Computed values

formula, space group, case, functional, result
TbPd2Ge2, I4/mmm, (103) surface, DFT (r2SCAN), r²SCAN adsorption energy of H -0.03 eV; CO adsorption energy (r2SCAN) -0.783 eV; E_ads(H) − E_ads(CO) (r²SCAN) 0.75 eV
stannite Cu2HgSiTe4, "I-42m, No. 121", -, DFT (PBEsol), average surface energy of the equilibrium crystal shape 0.397 J/m^2; fraction of the Wulff shape covered by the predominant {hkl} family 32 %; flatness of the equilibrium crystal habit 1.17; particle elongation (Gibbs–Wulff construction) 1; sphericity of the equilibrium crystal shape 0.95; formation energy at a particle size of 5 nm 0.005 eV/atom
Ti2InN MAX phase(10-10) surface, -, -, the study of adsorption in HSE06 (starting from r2SCAN's structures), hybrid-DFT (HSE06) adsorption energy for *H -0.58 eV; E_ads of OH (HSE06) -1.35 eV; difference in adsorption energy (H minus OH) at the HSE06 level 0.77 eV
Hf4SiC2, Cmcm, -, DFT (PBEsol), net spin moment 0.0 μB per atom
ZnNiF6, "R-3, No. 148", -, hybrid DFT (HSE06), calculated electronic band gap 3.7 eV
ScIn7N8, Cm, -, DFT (r2SCAN), D_calc 6.46 g/cm^3; signed distance to the hull of all other phases (positive above) 41 meV/atom; E_coh 4.01 eV/atom
YCuSb2, P4/nmm, -, DFT (r2SCAN), net spin moment 0.0 μB per atom
Th3MgBi5, P63/mcm, -, r2SCAN+rVV10, enthalpy of formation -0.7 eV/atom
Sr3Ga2O6, "R3, No. 146", -, HSEsol, enthalpy of formation -2.6 eV/atom
Ru2Ir(021) surface, "Cmcm, No. 63", -, DFT (r2SCAN), vacuum work function 4.7 eV
Nb8Re, "I4/mmm, No. 139", -, DFT (r2SCAN), modulus of rigidity 30 GPa; Young's modulus (Y) 86 GPa
ZrCoIn, "Pmma, No. 51", -, r2SCAN+rVV10, net spin moment 0.0 μB per atom
Na2ZnSnO4, "Pc, No. 7", -, "the study of doping limits (r2SCAN+rVV10, against HSE06's band edges)", E_pin(p-type) − E_VBM 1.49 eV; n-type dopability limit below the conduction-band minimum (CBM) -1.068 eV
Zr5Se8, "Cm, No. 8", -, r2SCAN+D4, compression modulus 45 GPa
Ca6SiO8, "Fm-3m, No. 225", -, hybrid DFT (HSE06), average volume per atom 14 Å³ per atom
SbAsSe3, "Pnma, No. 62", start: r²SCAN, G0W0 from r2SCAN, smallest direct quasiparticle gap from G0W0 on top of r2SCAN 1.03 eV; energy of the minimum direct gap above Eg in r²SCAN-based G₀W₀ 0.05 eV